DFT results

| compound | symmetry | system | theory | remark | result |
|---|---|---|---|---|---|
| monoclinic InGaZnO4 | P2/m, #10 | nitrogen at the oxygen position, cation-ordered structure, O site coordinated by 3 In + 1 Zn, average distance 2.12 Å, total magnetic moment 1 μB for q = +4 and 2 μB for q = +3, metastable configuration for q = +3 | DFT-r2SCAN | it has rearranged away from the named sites; one charge is never the lowest (negative U); an unsure charge correction; from an extrapolated curve; such values missed their lab check | reorganisation energy λ for q = +3, starting at the q = +4 equilibrium geometry 0.64 eV; Huang–Rhys factor for lattice relaxation after the charge-state change +4 → +3, evaluated in charge state +3 30 |
| low quartz (SiO2) | - | vanadium at the silicon position, total magnetic moment 1 μB for q = 0 and 2 μB for q = -1 | DFT-HSE06 | such values missed their lab check | reorganisation energy λ for q = 0, starting at the q = -1 equilibrium geometry 1.29 eV; Huang–Rhys factor for lattice relaxation after the charge-state change -1 → 0, evaluated in charge state 0 23; effective phonon energy ħΩ in charge state 0, along the 0/-1 configuration coordinate 47 meV; reorganisation energy λ for q = -1, starting at the q = 0 equilibrium geometry 1.31 eV; Huang–Rhys factor for lattice relaxation after the charge-state change 0 → -1, evaluated in charge state -1 25; effective phonon energy ħΩ in charge state -1, along the 0/-1 configuration coordinate 44 meV |
| monoclinic HfO2 | P2_1/c, #14 | scandium at the hafnium position adjacent to interstitial hydrogen, total magnetic moment 1 μB for q = +1 and 0 μB for q = 0 | HISS | from an extrapolated curve; such values missed their lab check | reorganisation energy λ for q = +1, starting at the q = 0 equilibrium geometry 1.34 eV; Huang–Rhys factor for lattice relaxation after the charge-state change 0 → +1, evaluated in charge state +1 43 |
| c-Si | - | substitutional selenium dopant, total magnetic moment 1 μB for q = +1 and 0 μB for q = 0 | DFT-HSE06 | such values missed their lab check | reorganisation energy λ for q = +1, starting at the q = 0 equilibrium geometry 0.02 eV; Huang–Rhys factor for lattice relaxation after the charge-state change 0 → +1, evaluated in charge state +1 0.53; effective phonon energy ħΩ in charge state +1, along the +1/0 configuration coordinate 37 meV; reorganisation energy λ for q = 0, starting at the q = +1 equilibrium geometry 0.02 eV; Huang–Rhys factor for lattice relaxation after the charge-state change +1 → 0, evaluated in charge state 0 0.52; effective phonon energy ħΩ in charge state 0, along the +1/0 configuration coordinate 37 meV |
| beta-Si3N4 | P6_3/m, #176 | oxygen at the nitrogen position, nitrogen site having 3 silicon neighbours, mean distance 1.73 Å, excess of spin-up over spin-down worth 1 μB at charge 0 and 0 μB at charge -1 | DFT-r2SCAN | one charge is never the lowest (negative U); such values missed their lab check | reorganisation energy λ for q = 0, starting at the q = -1 equilibrium geometry 1.21 eV; Huang–Rhys factor for lattice relaxation after the charge-state change -1 → 0, evaluated in charge state 0 23; effective phonon energy ħΩ in charge state 0, along the 0/-1 configuration coordinate 47 meV; reorganisation energy λ for q = -1, starting at the q = 0 equilibrium geometry 1.24 eV; Huang–Rhys factor for lattice relaxation after the charge-state change 0 → -1, evaluated in charge state -1 23; effective phonon energy ħΩ in charge state -1, along the 0/-1 configuration coordinate 48 meV |
| 4H-SiC | - | beryllium at the carbon position, at the k site of C, total magnetic moment 1 μ_B for q = -1 and 0 μ_B for q = -2 | HISS | the same atoms are lower as another defect; such values missed their lab check | reorganisation energy λ for q = -1, starting at the q = -2 equilibrium geometry 0.46 eV; Huang–Rhys factor for lattice relaxation after the charge-state change -2 → -1, evaluated in charge state -1 7.1; effective phonon energy ħΩ in charge state -1, along the -1/-2 configuration coordinate 58 meV; reorganisation energy λ for q = -2, starting at the q = -1 equilibrium geometry 0.46 eV; Huang–Rhys factor for lattice relaxation after the charge-state change -1 → -2, evaluated in charge state -2 7.0; effective phonon energy ħΩ in charge state -2, along the -1/-2 configuration coordinate 58 meV |
| diamond-cubic Ge | Fd-3m | vacancy of Ge, net spin 1 μB at charge -3 and 0 μB at charge -4 | DFT-r2SCAN | one charge would lose its carrier to a band; depends on the cell's size; such values missed their lab check | reorganisation energy λ for q = -3, starting at the q = -4 equilibrium geometry 0.03 eV; Huang–Rhys factor for lattice relaxation after the charge-state change -4 → -3, evaluated in charge state -3 3.1; effective phonon energy ħΩ in charge state -3, along the -3/-4 configuration coordinate 10 meV; reorganisation energy λ for q = -4, starting at the q = -3 equilibrium geometry 0.04 eV; Huang–Rhys factor for lattice relaxation after the charge-state change -3 → -4, evaluated in charge state -4 3.7; effective phonon energy ħΩ in charge state -4, along the -3/-4 configuration coordinate 12 meV |
| β-Ga2O3 | - | carbon at the oxygen position, 3-fold Ga-coordinated O site, mean distance 1.87 Å, total magnetic moment 0 μB for q = +2 and 1 μB for q = +1, metastable configuration for q = +2 | DD-r²SCAN | one charge is never the lowest (negative U); a lower electronic state was found; such values missed their lab check | reorganisation energy λ for q = +2, starting at the q = +1 equilibrium geometry 1.52 eV; Huang–Rhys factor for lattice relaxation after the charge-state change +1 → +2, evaluated in charge state +2 42; effective phonon energy ħΩ in charge state +2, along the +2/+1 configuration coordinate 32 meV; reorganisation energy λ for q = +1, starting at the q = +2 equilibrium geometry 1.69 eV; Huang–Rhys factor for lattice relaxation after the charge-state change +2 → +1, evaluated in charge state +1 45; effective phonon energy ħΩ in charge state +1, along the +2/+1 configuration coordinate 34 meV |
| zinc-blende SiGe | F-43m | interstitial Zn, an ordered alloy, net spin 0 μB at charge +2 and 1 μB at charge +1 | DFT-HSE06 | such values missed their lab check | reorganisation energy λ for q = +2, starting at the q = +1 equilibrium geometry 0.01 eV; Huang–Rhys factor for lattice relaxation after the charge-state change +1 → +2, evaluated in charge state +2 0.53; effective phonon energy ħΩ in charge state +2, along the +2/+1 configuration coordinate 26 meV; reorganisation energy λ for q = +1, starting at the q = +2 equilibrium geometry 0.01 eV; Huang–Rhys factor for lattice relaxation after the charge-state change +2 → +1, evaluated in charge state +1 0.53; effective phonon energy ħΩ in charge state +1, along the +2/+1 configuration coordinate 25 meV |
| monoclinic HfZrO4 | Pc, #7 | magnesium at the hafnium position, spin state with total moment 1 μB for defect charge +1 and 0 μB for defect charge 0, metastable form of the defect at charge 0 | DD-r²SCAN | the same atoms are lower as another defect; from an extrapolated curve; such values missed their lab check | reorganisation energy λ for q = +1, starting at the q = 0 equilibrium geometry 1.40 eV; Huang–Rhys factor for lattice relaxation after the charge-state change 0 → +1, evaluated in charge state +1 36 |
| alpha-Al2O3 | - | antimony at the aluminum position, total magnetic moment 0 μB for q = 0 and 1 μB for q = -1 | DFT-HSE06 | from an extrapolated curve; such values missed their lab check | reorganisation energy λ for q = -1, starting at the q = 0 equilibrium geometry 1.92 eV; Huang–Rhys factor for lattice relaxation after the charge-state change 0 → -1, evaluated in charge state -1 61 |
| wurtzite AlN | - | boron at the aluminum position, total magnetic moment 1 μB for q = +1 and 0 μB for q = 0 | DFT-r2SCAN | from an extrapolated curve; such values missed their lab check | reorganisation energy λ for q = +1, starting at the q = 0 equilibrium geometry 1.45 eV; Huang–Rhys factor for lattice relaxation after the charge-state change 0 → +1, evaluated in charge state +1 28 |
| C | Fd-3m | Ni on C's site, net spin 3 μB at charge -1 and 2 μB at charge -2 | DFT-HSE06 | such values missed their lab check | reorganisation energy λ for q = -1, starting at the q = -2 equilibrium geometry 0.21 eV; Huang–Rhys factor for lattice relaxation after the charge-state change -2 → -1, evaluated in charge state -1 4.6; effective phonon energy ħΩ in charge state -1, along the -1/-2 configuration coordinate 44 meV; reorganisation energy λ for q = -2, starting at the q = -1 equilibrium geometry 0.19 eV; Huang–Rhys factor for lattice relaxation after the charge-state change -1 → -2, evaluated in charge state -2 4.3; effective phonon energy ħΩ in charge state -2, along the -1/-2 configuration coordinate 43 meV |
| sinoite (Si2N2O) | - | silicon monovacancy, spin state with total moment 0 μB for defect charge 0 and 1 μB for defect charge -1, metastable form of the defect at charge -1 | DD-r²SCAN | one charge is never the lowest (negative U); such values missed their lab check | reorganisation energy λ for q = 0, starting at the q = -1 equilibrium geometry 1.25 eV; Huang–Rhys factor for lattice relaxation after the charge-state change -1 → 0, evaluated in charge state 0 15; effective phonon energy ħΩ in charge state 0, along the 0/-1 configuration coordinate 76 meV; reorganisation energy λ for q = -1, starting at the q = 0 equilibrium geometry 1.26 eV; Huang–Rhys factor for lattice relaxation after the charge-state change 0 → -1, evaluated in charge state -1 16; effective phonon energy ħΩ in charge state -1, along the 0/-1 configuration coordinate 73 meV |
| wurtzite GaN | P6_3mc, #186 | potassium at the gallium position, total magnetic moment 1 μB for q = +1 and 2 μB for q = 0 | DD-r²SCAN | the spin is unsure; may be a broken-symmetry spin state; such values missed their lab check | reorganisation energy λ for q = +1, starting at the q = 0 equilibrium geometry 0.65 eV; Huang–Rhys factor for lattice relaxation after the charge-state change 0 → +1, evaluated in charge state +1 18; effective phonon energy ħΩ in charge state +1, along the +1/0 configuration coordinate 32 meV; reorganisation energy λ for q = 0, starting at the q = +1 equilibrium geometry 0.67 eV; Huang–Rhys factor for lattice relaxation after the charge-state change +1 → 0, evaluated in charge state 0 17; effective phonon energy ħΩ in charge state 0, along the +1/0 configuration coordinate 34 meV |